With r2SCAN+rVV10, we obtain for Sc3AlO in Pm-3m a D_calc of 3.56 g/cm3, a formation energy ΔE_cp relative to the most competing phases of -44 meV/atom, a cohesive energy (E_coh) of 5.44 eV per atom and a density of states at the Fermi level of 0.63 per eV per atom.

Calculations on Ti7O9N2 in C2/m with r2SCAN yield a D_calc of 4.40 g/cm3, a formation energy ΔE_cp relative to the most competing phases of 29 meV/atom, a cohesive energy (E_coh) of 6.73 eV per atom and a density of states at the Fermi level of 0.34 per eV per atom.

Calculations on Mo2Tc2C in R-3m, no. 166 with r2SCAN yield a D_calc of 10.09 g/cm3, a cohesive energy (E_coh) of 6.23 eV per atom and a density of states at the Fermi level of 0.828 per eV per atom.

Calculations on Zn2OSe in I-42d, no. 122 with r2SCAN yield a D_calc of 5.71 g/cm3, a formation energy ΔE_cp relative to the most competing phases of 102 meV/atom and a cohesive energy (E_coh) of 3.22 eV per atom.

Calculations on CuAuWTe4 in I222, no. 23 with r2SCAN yield a D_calc of 7.42 g/cm3, a formation energy ΔE_cp relative to the most competing phases of 43 meV/atom and a cohesive energy (E_coh) of 3.55 eV per atom.

With r2SCAN, we obtain for Ca3Sc4Bi4 in Immm, no. 71 a D_calc of 5.90 g/cm3, a formation energy ΔE_cp relative to the most competing phases of 125 meV/atom, a cohesive energy (E_coh) of 3.58 eV per atom and a density of states at the Fermi level of 0.47 per eV per atom.

With r2SCAN, we obtain for Sc6HfTa2C6N3 in C2/m, no. 12 a D_calc of 7.23 g/cm3, a formation energy ΔE_cp relative to the most competing phases of 26 meV/atom, a cohesive energy (E_coh) of 7.16 eV per atom and a density of states at the Fermi level of 0.14 per eV per atom.

With r2SCAN, we obtain for MgZnAl2Sb2Te2 in Pmn21 a D_calc of 4.41 g/cm3, a formation energy ΔE_cp relative to the most competing phases of 13 meV/atom and a cohesive energy (E_coh) of 3.03 eV per atom.

With r2SCAN+rVV10, we obtain for Sr2LaY2Se4I2 in R-3m a D_calc of 5.30 g/cm3, a formation energy ΔE_cp relative to the most competing phases of 41 meV/atom, a cohesive energy (E_coh) of 4.86 eV per atom and a density of states at the Fermi level of 0.39 per eV per atom.

When TaC (Fm-3m) is measured, the density is 14.3 g/cm³ (298 K). When TaC (NaCl type, Fm-3m) is measured, the cohesive energy is 8.46 eV per atom. With r2SCAN, we obtain for tantalum carbide in P6_3/mmc, no. 194 a D_calc of 14.44 g/cm3, a formation energy ΔE_cp relative to the most competing phases of 8 meV/atom, a cohesive energy (E_coh) of 8.47 eV per atom and a density of states at the Fermi level of 0.25 per eV per atom.

With r2SCAN+rVV10, we obtain for KYCu2P2 in P-3m1, no. 164 a D_calc of 4.44 g/cm3, a formation energy ΔE_cp relative to the most competing phases of -24 meV/atom, a cohesive energy (E_coh) of 4.30 eV per atom and a density of states at the Fermi level of 0.17 per eV per atom.

With r2SCAN, we obtain for BaSrScGaO5 in C2, no. 5 a D_calc of 5.25 g/cm3, a formation energy ΔE_cp relative to the most competing phases of 10 meV/atom and a cohesive energy (E_coh) of 5.82 eV per atom.

With r2SCAN, we obtain for SmPd5Ag4 in Cmmm, no. 65 a D_calc of 10.89 g/cm3, a formation energy ΔE_cp relative to the most competing phases of 17 meV/atom and a density of states at the Fermi level of 0.23 per eV per atom.

With r2SCAN, we obtain for LiZrAlC2 in P2/m, no. 10 a D_calc of 4.38 g/cm3, a formation energy ΔE_cp relative to the most competing phases of 150 meV/atom, a cohesive energy (E_coh) of 5.61 eV per atom and a density of states at the Fermi level of 0.06 per eV per atom.

Calculations on LiGa2AsS2 in I-4m2 with r2SCAN yield a D_calc of 3.78 g/cm3, a formation energy ΔE_cp relative to the most competing phases of 42 meV/atom and a cohesive energy (E_coh) of 3.58 eV per atom.

With r2SCAN, we obtain for Zr6TiN6H2 in R3m, no. 160 a D_calc of 6.79 g/cm3, a formation energy ΔE_cp relative to the most competing phases of 26 meV/atom, a cohesive energy (E_coh) of 6.48 eV per atom and a density of states at the Fermi level of 0.30 per eV per atom.

With PBEsol, we obtain for Ti2W3Mo5Re4 in P4/mmm a D_calc of 14.67 g/cm3, a formation energy ΔE_cp relative to the most competing phases of 36 meV/atom and a density of states at the Fermi level of 0.63 per eV per atom.

Calculations on RbZn2Sb2 in C2/m, no. 12 (no spin) with r2SCAN yield a D_calc of 5.13 g/cm3, a cohesive energy (E_coh) of 2.05 eV per atom and a density of states at the Fermi level of 0.376 per eV per atom.

Measurements on ZnWO4 (P2/c) find a density of 7.87 g/cm³. With r2SCAN, we obtain for zinc tungstate in P2/c, no. 13 a D_calc of 7.91 g/cm3, a formation energy ΔE_cp relative to the most competing phases of -54 meV/atom and a cohesive energy (E_coh) of 5.61 eV per atom.

With LDA, we obtain for InMoS2 in P-6m2, no. 187 a D_calc of 5.98 g/cm3, a formation energy ΔE_cp relative to the most competing phases of 53 meV/atom and a density of states at the Fermi level of 0.36 per eV per atom.

With PBEsol, we obtain for Rb4La2BiSbF16 in P1, no. 1 a D_calc of 5.25 g/cm3.

Calculations on Cs2MnZrTa2O6F6 in C2/m, no. 12 with r2SCAN+U+rVV10 yield a D_calc of 5.43 g/cm3 and a formation energy ΔE_cp relative to the most competing phases of 79 meV/atom.

With r2SCAN, we obtain for MgSnAsP in R3m a D_calc of 4.94 g/cm3, a formation energy ΔE_cp relative to the most competing phases of 188 meV/atom, a cohesive energy (E_coh) of 3.03 eV per atom and a density of states at the Fermi level of 0.40 per eV per atom.

With r2SCAN, we obtain for CaLu3CO3 in I4132 a D_calc of 9.56 g/cm3, a formation energy ΔE_cp relative to the most competing phases of 2 meV/atom, a cohesive energy (E_coh) of 6.48 eV per atom and a density of states at the Fermi level of 0.21 per eV per atom.

In the lab, SeO2 (selenolite, tetragonal, P42/mbc) shows a density of 4.161 g/cm³ (299 K, X-ray diffraction). With r2SCAN+rVV10, we obtain for selenium dioxide in P2_1, no. 4 a D_calc of 4.15 g/cm3, a formation energy ΔE_cp relative to the most competing phases of 51 meV/atom and a cohesive energy (E_coh) of 3.50 eV per atom.

With r2SCAN, we obtain for Y2Hf3N6 in C2/m a D_calc of 8.73 g/cm3, a formation energy ΔE_cp relative to the most competing phases of 32 meV/atom and a cohesive energy (E_coh) of 7.02 eV per atom.

Calculations on Ta2NbB3O12 in I4_1/amd, no. 141 with r2SCAN yield a D_calc of 7.08 g/cm3, a formation energy ΔE_cp relative to the most competing phases of 0 meV/atom and a cohesive energy (E_coh) of 7.05 eV per atom.

Calculations on Zr3TiTa16N24 in P312 with r2SCAN yield a D_calc of 11.97 g/cm3, a formation energy ΔE_cp relative to the most competing phases of 2 meV/atom, a cohesive energy (E_coh) of 7.47 eV per atom and a density of states at the Fermi level of 0.04 per eV per atom.

With r2SCAN, we obtain for 2H-AuAlO2 in P63/mmc a D_calc of 9.55 g/cm3, a formation energy ΔE_cp relative to the most competing phases of 15 meV/atom and a cohesive energy (E_coh) of 5.26 eV per atom.

Calculations on K2GeH2 in P-1 with r2SCAN yield a D_calc of 1.68 g/cm3, a formation energy ΔE_cp relative to the most competing phases of 129 meV/atom, a cohesive energy (E_coh) of 2.18 eV per atom and a density of states at the Fermi level of 0.26 per eV per atom.

Calculations on LiGa2Al4SnAs7 in R3m with r2SCAN yield a D_calc of 4.21 g/cm3, a formation energy ΔE_cp relative to the most competing phases of 22 meV/atom and a cohesive energy (E_coh) of 3.52 eV per atom.

With r2SCAN, we obtain for Sr3GeV2O9 in P-3m1 a D_calc of 5.72 g/cm3, a cohesive energy (E_coh) of 5.78 eV per atom and a density of states at the Fermi level of 0.174 per eV per atom.